crystal, space group, system, theory, remark, surface energy [J/m²]
Cu2P (111) surface, Fm-3m, slab thickness = 15.6 Å, hybrid DFT (HSE06), doubtful: it includes the strain energy of another functional's geometry, 0.68